DFT results

crystal; case; method; clamped-ion piezoelectric constant e33 [C/m²]; internal-strain part of the piezoelectric constant e33 [C/m²]; clamped-ion elastic constant C33 [GPa]
Gd-substituted wurtzite AlN (33.3% cation-site substitution); (0001) film at +3% biaxial strain, one quasi-random Al32Gd16N48 cell, single domain; r²SCAN+rVV10; -0.42; 2.70; 337
Gd-substituted wurtzite AlN (4.17% cation-site substitution); stress-free, one quasi-random Al46Gd2N48 cell, single domain; r²SCAN+rVV10; -0.46; 2.00; 455
wurtzite Al0.75Sc0.25N with B on 8.33% of the cation sites; (0001) film at +1% biaxial strain, one quasi-random Al32Sc12B4N48 cell, single domain; r²SCAN+rVV10; -0.47; 3.02; 400
wurtzite AlN with Be on 2.08% of the cation sites and O on 2.08% of the anion sites; stress-free, one quasi-random Al47BeN47O cell, single domain; r²SCAN+rVV10; -0.43; 1.95; 473
Y-substituted wurtzite GaN (33.3% cation-site substitution); (0001) film at +2% biaxial strain, one quasi-random Ga32Y16N48 cell, single domain; r²SCAN+rVV10; -0.69; 2.83; 321
La-substituted wurtzite AlN (33.3% cation-site substitution); (0001) film at +1% biaxial strain, one quasi-random Al32La16N48 cell, single domain; r²SCAN+rVV10; -0.71; 1.96; 331
wurtzite AlN with Sc on 16.7% of the cation sites; (0001) film at +3% biaxial strain, one quasi-random Al40Sc8N48 cell, single domain; r²SCAN+rVV10; -0.29; 3.16; 366
ZrO₂ doped with 12.5% Ta (cation-site basis) in the polar orthorhombic Pca2_1 phase, with 3.12% cation vacancies (cation-site basis) as charge compensation; stress-free, one quasi-random Zr27Ta4O64 cell, single domain, axis 1 the long one and 3 along the polarization as counted from fluorite; r²SCAN+rVV10; 0.63; -2.54; 428